First-principles data

| formula | symmetry | system | method | remark | result |
|---|---|---|---|---|---|
| tetragonal AgHg2InS4 | No. 121 | - | r²SCAN+rVV10 | - | magnetic moment 0.00 μB per atom |
| orthorhombic CsMnS3Tb | No. 63 | - | HSE06 | 4f levels left out | calculated min. direct gap 3.14 eV; calculated band-gap energy (incl. SOC) 3.09 eV |
| Sc2Ni21B6 | Fm-3m | - | r2SCAN | - | bulk modulus K 231 GPa |
| half-Heusler FeSbTa | No. 216 | - | HSE06 | - | calculated min. direct gap 2.44 eV |
| monoclinic AgF6V | No. 12 | compare: structure | LDA | - | V_LDA 13.34 A^3/atom; E_f (LDA) -2.473 eV atom⁻¹ |
| Zr2CoAl3 | R-3m | - | r2SCAN | - | atomic volume 16.7 A^3/atom |
| Mg3W2Mo2N8H2 | P-3m1 | - | HSE06 | - | calculated min. direct gap 2.32 eV; calculated band-gap energy (incl. SOC) 0.93 eV |
| W3SbSe5 | Cm | - | r²SCAN+rVV10 | - | calculated min. direct gap 0.56 eV; calculated band-gap energy (incl. SOC) 0.24 eV |
| Ag2GaO3 | P63/mcm | - | r2SCAN | - | bulk modulus K 142 GPa |
| rhombohedral Bi2S2Te2Zn | No. 166 | - | HSE06 | - | calculated E_gap 1.25 eV |
| Y2ScTiGe2 | P42/mmc | interstitial N | r2SCAN | - | binding energy of a single interstitial N atom 3.93 eV; ΔV on adding one N atom 1.8 Å³; ΔM_tot of the cell on adding one N atom -0.93 μ_B |
| tetragonal MgNd2Pd2 | No. 127 | - | r2SCAN | - | bulk modulus K 73 GPa |
| SrBiTiO3F3 | Pc | - | r²SCAN+rVV10 | - | magnetic moment 0.00 μB per atom |
| trigonal Ca2Mn2Nd2O9 | No. 150 | - | HSE06 | - | atomic volume 12.5 A^3/atom |
| RbKCuP | P21/m | - | r²SCAN+rVV10 | - | mass density 3.39 g cm⁻³; energy above the lowest-energy combination of other phases 0 meV atom⁻¹; E_coh 2.77 eV atom⁻¹ |
| cubic Bi2Pd3S2 | No. 199 | - | PBEsol | - | formation energy -0.41 eV atom⁻¹ |